Compound, Symmetry, System, Method, Remark, Result
ordered Cd0.4Hg0.2Zn0.4S, Cm, "(010)-oriented surface, 4.0 Å thick film", r²SCAN, -, VBM depth below vacuum 6.11 eV
Ga2AlB2P5, Cm, "(010)-oriented surface, 3.5 Å thick film", r2SCAN+D4, -, electron affinity (EA) 3.91 eV
MnPd2Ga, P4/mmm, "Ag substituting for Pd, 1 in 16", r²SCAN, -, density of states N(E) averaged over approximately EF ± 0.4 eV 0.440 states/eV per atom; spin polarization ratio near the Fermi energy -33.98 %; net magnetic moment of the simulation cell (spin only) 34.93 μ_B; highest spin magnetic moment among all atomic sites 4.077 μ_B
YMnCo4, F-43m, -, r²SCAN, -, density of states N(E) averaged over approximately EF ± 0.4 eV 0.843 states/eV per atom; spin polarization ratio near the Fermi energy -62.63 %; highest spin magnetic moment among all atomic sites 3.976 μ_B
Ba8Sr6Ir, R-3, "C_i (q = 0) center, supercell size: 30 atoms", r2SCAN+SOC, -, density of states N(E) averaged over approximately EF ± 0.4 eV 1.140 states/eV per atom
Sc3PdGa2, P4/mmm, -, SevenNet-l3i5 (machine-learned potential), -, incompressibility 79 GPa
La2SiO5, P21/c, "B substituting for Si, 1 in 4", vdW-DF-C09, doubtful: it includes the strain energy of another functional's geometry, substitutional energy 3.24 eV
Co4NiVS8, R3m, "Vac_S (q = 0) center (next to 4 Co), supercell size: 28 atoms", GGA-PBEsol, -, mean outward displacement of first-shell atoms from the defect site 0.052 angstrom; maximum displacement of a host atom from its unrelaxed position 0.101 angstrom
FeCr2S4, C2/m, "(010)-oriented surface, 7.8 Å thick film", r²SCAN, doubtful: the cell isn't fully relaxed, magnetization M 1.26 μ_B/atom
In5GaAl3As9, P1, mid pair, r2SCAN0, -, calculated largest energy gap near the Fermi level 2.012 eV; calculated gap between the highest occupied and lowest unoccupied levels 2.012 eV
HfTe5, Cm, "two-dimensional structure, 3-layer", HSE06+D3, -, average nearest-neighbor distance 2.887 angstrom; geometric thickness (center to center of the outermost atoms) 18.25 angstrom; mean interlayer spacing ⟨d⟩ 7.118 angstrom
Au3In4Sb2, P3m1, "neutral Au vacancy (next to 7 In and 1 Sb), 36-atom cell", r2SCAN+D4, -, density of states N(E) averaged over approximately EF ± 0.4 eV 0.354 states/eV per atom
Ba3PbV2O8, Amm2, -, GGA-PBEsol, -, formation energy -2.50 eV/atom
cubic CaSiO3 perovskite, Pm-3m, "substitutional vanadium on the Si site, 1-in-8 replacement", r²SCAN, -, net magnetic moment of the simulation cell (spin only) 1 μ_B; highest spin magnetic moment among all atomic sites 0.874 μ_B
CaCo2SiGe, I4mm, -, PET-OMat-S (machine-learned potential), -, formation energy -0.54 eV/atom
MgTaIrZn, F-43m, "Cu_Ir center, 1-in-8 replacement", r²SCAN, -, cell parameter a 6.286 angstrom; average distance from the dopant site to its 8 nearest neighbors 2.700 angstrom; relative change in volume per atom 0.011 %
NiAl2O4, Fd-3m, -, PBEsol+DMFT, -, largest persistent d-electron local moment in the paramagnet 1.903 μ_B; largest instantaneous d-shell magnetic moment 1.929 μ_B
Cs2NpBr6, Fm-3m, "(111)-oriented surface, 19.0 Å thick film", HISS, -, electron affinity (EA) 3.58 eV
MgSO4, I41/amd, "(110)-oriented surface, 11.6 Å thick film", r2SCAN+rVV10, -, VBM depth below vacuum 8.29 eV
HfSnO4, -, "(001)-oriented slab, slab thickness of about 10 Å, indexed in the ordered cell, O atoms nearest the surface replaced with Se", HSE, -, VBM depth below vacuum 6.90 eV
L12 Fe3Ni, -, "(111)-oriented surface, 4.0 Å thick film", r²SCAN, -, density of states N(E) averaged over approximately EF ± 0.2 eV 0.881 states/eV per atom; spin polarization ratio near the Fermi energy -51.52 %; highest spin magnetic moment among all atomic sites 2.973 μ_B
ordered Hg0.4Mg0.6Se0.6Te0.4, Cm, -, GGA-PBEsol, -, median photon energy hν for optical transitions 4.158 eV
HfGeSi2O8, Cmm2, -, DD-r2SCANH, -, calculated largest energy gap near the Fermi level 6.032 eV; calculated gap between the highest occupied and lowest unoccupied levels 6.032 eV
YRhGa, Pnma, "V_Ga (q = 0) center, supercell size: 24 atoms", HSE, -, density of states N(E) averaged over approximately EF ± 0.4 eV 0.486 states/eV per atom
ilmenite-type ZnSnO3, R-3, "(0001)-oriented surface, 14.0 Å thick film", HSE06@PBE, -, VBM depth below vacuum 8.17 eV
TaVO5, Pnma, "Nb substituting for Ta, 1 in 4", r²SCAN, -, substitutional energy 0.68 eV
Ba2CaAl2P4, C2/m, -, PET-MAD-S 1.6+D3(BJ) (machine-learned potential), -, Hill shear modulus 35.26 GPa; VRH Young's modulus 86.21 GPa; νH 0.223
Sr3Au6Zn3AlGa2, F222, -, r²SCAN, -, mean bond length at the Al site for 4-fold coordination 2.572 angstrom
ordered Mg0.125Zn0.875O, Cm, -, DFT-LDA, -, calculated largest energy gap near the Fermi level 1.195 eV; calculated gap between the highest occupied and lowest unoccupied levels 1.195 eV
PuBi, Fm-3m, -, HISS, not the ground state, magnetization M 2.57 μ_B/atom
MnCu2Ge, Cmcm, -, r²SCAN, -, average nearest-neighbor distance 2.580 angstrom; cell parameter a 5.209 angstrom; cell length c 4.210 angstrom; mean bond length at the Cu site for 12-fold coordination 2.645 angstrom
TiCoGe2, P4/nmm, "V_Ge (q = 0) center (4-fold site), 32-atom cell, chemical potentials of the pure elements", HSE, doubtful: it includes the strain energy of another functional's geometry, formation enthalpy 3.05 eV